Calculated properties

clean InAs(110) surface, etch step HF(g) → F (on 1 In) + H (on 1 As) (HF splitting its H-F bond, starting over In and As), A_cell = 1.57 nm²
functional: r²SCAN+rVV10
F-H distance at the transition state (a bond that the reaction breaks): 1.43 Å
lower bound on the transition state's imaginary frequency: 555 cm-1

uncovered Ni(100) surface, etch step HF(g) → F (on 2 Ni) + H (on 2 Ni) (HF breaking its H-F bond), 0.96 nm² slab cell
functional: r²SCAN+rVV10
F-H distance at the transition state (a bond that the reaction breaks): 1.16 Å
lower bound on the transition state's imaginary frequency: 876 cm-1

bare InP(110), etch step HF(g) → F (on 1 In) + H (on 1 P) (HF splitting its H-F bond, starting over In and P), 1.47 nm² cell
functional: r²SCAN+rVV10
F-H distance at the transition state (a bond that the reaction breaks): 1.33 Å
lower bound on the transition state's imaginary frequency: 752 cm-1